Computed values

PBE0-D3(BJ)//ωB97X-D3(BJ) predicts that the gas-phase dissociative electron attachment e⁻ + Pt(CO)2(CNMe) → Pt(CO)2⁻ + CNMe (CNMe: methyl isocyanide) (remark: not checked against measurements) has a thermochemical reaction threshold ΔE(0 K) of 0.26 eV. PBE0-D3(BJ)//ωB97X-D3(BJ) gives the gas-phase dissociative ionization e⁻ + BMe2(OSiH3) → BMe(OSiH3)⁺ + CH3 + 2 e⁻ (remark: not checked against measurements) a thermochemical reaction threshold ΔE(0 K) of 9.85 eV. ωB97M-V//ωB97X-D3(BJ) predicts that the gas-phase dissociative electron attachment e⁻ + Ta(NtBu)(NMe2) → Ta(NtBu)⁻ + NMe2 (remark: not checked against measurements) has a thermochemical reaction threshold ΔE(0 K) of 3.25 eV. r²SCAN-D4//ωB97X-D3(BJ) gives the gas-phase ion-pair formation e⁻ + ZnMe(SiCl3) → ZnMe⁺ + SiCl3⁻ + e⁻ (remark: not checked against measurements) a thermochemical reaction threshold ΔE(0 K) of 7.65 eV. B2GP-PLYP-D3(BJ)//ωB97X-D3(BJ) predicts that the gas-phase dissociative ionization e⁻ + Ru(MeCp)H → Ru(MeCp)⁺ + H + 2 e⁻ (remark: not checked against measurements) has a thermochemical reaction threshold ΔE(0 K) of 8.62 eV. ωB97M-V//ωB97X-D3(BJ) predicts that dissociative electron attachment to gas-phase AsClBr2 yielding Cl⁻ and AsBr2 (remark: not checked against measurements) has a thermochemical reaction threshold ΔE(0 K) of -0.50 eV. ωB97M-V//ωB97X-D3(BJ) predicts that the electron-attachment-induced fragmentation of vapor-phase InBr2 into InBr⁻ and neutral Br (remark: not checked against measurements) has a thermochemical reaction threshold ΔE(0 K) of 0.85 eV. PBE0-D3(BJ)//ωB97X-D3(BJ) predicts that the gas-phase dissociative ionization e⁻ + Sn(NEtMe)4 → Sn(NEtMe)3⁺ + NEtMe + 2 e⁻ (remark: not checked against measurements) has a thermochemical reaction threshold ΔE(0 K) of 8.29 eV. PBE0-D3(BJ)//ωB97X-D3(BJ) gives the gas-phase dissociative electron attachment e⁻ + ZnEt(NiPr2) → ZnEt⁻ + NiPr2 (remark: not checked against measurements) a thermochemical reaction threshold ΔE(0 K) of 2.20 eV. r²SCAN-D4//ωB97X-D3(BJ) gives electron-impact cracking of Hf(SiH3)Cl3 gas to Hf(SiH3)Cl2⁺ + Cl + 2e⁻ (remark: not checked against measurements) a thermochemical reaction threshold ΔE(0 K) of 12.78 eV. PBE0-D3(BJ)//ωB97X-D3(BJ) predicts that the gas-phase electron-impact dissociative ionization RhOF2 + e⁻ → F⁺ + RhOF + 2e⁻ (remark: not checked against measurements) has a thermochemical reaction threshold ΔE(0 K) of 20.74 eV. PBE0-D3(BJ)//ωB97X-D3(BJ) predicts that formation of the PF3⁺ fragment ion via e⁻ + Ni(PF3) → Ni + PF3⁺ + 2e⁻ in the gas phase (remark: not checked against measurements; the double hybrid and the other functionals disagree) has a thermochemical reaction threshold ΔE(0 K) of 12.28 eV. B2GP-PLYP-D3(BJ)//ωB97X-D3(BJ) gives O⁻ formation via the gas-phase ion-pair process YO + e → O⁻ + Y⁺ + e (remark: not checked against measurements; a ground state's spin is unsure) a thermochemical reaction threshold ΔE(0 K) of 11.97 eV. r²SCAN-D4//ωB97X-D3(BJ) predicts that the gas-phase dissociative ionization e⁻ + Mo(C4H6)(CO) → Mo(CO) + 1,3-C4H6⁺ + 2 e⁻ (ligand: butadiene) (remark: not checked against measurements) has a thermochemical reaction threshold ΔE(0 K) of 11.47 eV. PBE0-D3(BJ)//ωB97X-D3(BJ) predicts that the gas-phase dissociative ionization e⁻ + MnCp(NH2) → MnCp⁺ + NH2 + 2 e⁻ (remark: not checked against measurements) has a thermochemical reaction threshold ΔE(0 K) of 9.89 eV. PBE0-D3(BJ)//ωB97X-D3(BJ) gives the gas-phase dissociative electron attachment e⁻ + CF3COF → CF2CFO⁻ + F (parent molecule: trifluoroacetyl fluoride) (remark: not checked against measurements) a thermochemical reaction threshold ΔE(0 K) of 2.82 eV.